DFT results

Calculations on the band of the Si-O stretch of O bonded to Hf and Si (mixed with the antisymmetric Hf-O stretch of O bonded to Hf and Si; the lower in wavenumber of 2 such; one mode per cell) at the reacting site before the step (O)2HfCl2* + H2O → (O)2HfCl(OH)* + HCl (earlier: HfCl4 binds at O-H and loses Cl as HCl, then the grafted group loses Cl as HCl to another O-H) on amorphous SiO<sub>2</sub> surface model (OH coverage = 4.1 nm⁻²) (lateral cell size 1.5 nm²) with HSE06-D3(BJ) (remark: such values missed their lab check in r2SCAN+rVV10; one small patch, and a learned potential made the glass) yield a harm. freq. of 1019 cm^-1.